First-principles data

We ran harmonic transition-state theory on RPBE//rev-vdW-DF2 on the dissociation of adsorbed Ir(CH2CHCH2)3 into adsorbed Ir(CH2CHCH2)2(CH2CHCH) and H on CO-precovered Ir(111) (5.6 CO per nm²) (in-plane cell area 1.61 nm²) (remark: the barrier may be too high, as the path starts above the reactants' lowest state; may be too fast, as any rise to the separated fragments isn't counted; the reactant is unbound in this method, so this means little) and found that its decadic logarithm of the forward rate coefficient in s⁻¹ at 200 °C is 2.7, its decadic logarithm of the forward rate coefficient in s⁻¹ at 300 °C is 4.5 and its decadic logarithm of the forward rate coefficient in s⁻¹ at 400 °C is 5.7.
We ran harmonic transition-state theory on rev-vdW-DF2 on the reaction SiH3N(CH3)2* → N(CH3)2* + SiH3* on Co/Si-terminated CoSi(100) precovered with 1.3 iPr-amd per nm² (1.56 nm² cell, iPr-amd: N,N'-diisopropylacetamidinate) (remark: this method missed its lab check on clean surfaces' barriers; it may split as it lands; the program warned about an electronic state; only an estimate, as no saddle converged; may be too fast, as any rise to the separated fragments isn't counted) and found that its decadic logarithm of the forward rate coefficient in s⁻¹ at 200 °C is 1.7, its decadic logarithm of the forward rate coefficient in s⁻¹ at 300 °C is 3.7 and its decadic logarithm of the forward rate coefficient in s⁻¹ at 400 °C is 5.1.